DFT results

rock-salt lead sulfide | DFT (PBEsol) (remark: doubtful: it includes the strain energy of another functional's geometry) | formation energy -0.5 eV/atom [experimental value: formation enthalpy -23.5 kcal/mol (298 K)]